Calculated properties

At the LAK with a full core hole on r2SCAN geometries level, an O atom (neighbours Ga at 1.86 Å (which has 4 O), Ga at 1.87 Å (4 O), Ga at 1.89 Å (5 O)) in Ga<sub>2</sub>O<sub>3</sub> (amorphous) (defect-free, quenched sample 1, 1 eV broadening, energy scale calibrated to ZnO's measured peak) (remark: such values missed their lab check; a learned potential made the glass) shows an oxygen K-edge XAS onset (0.25 Mb cross-section threshold) of 533.17 eV, an O K-edge XAS centroid (528–548 eV) of 538.93 eV and a position of the only O K-edge absorption peak of 535.5 eV.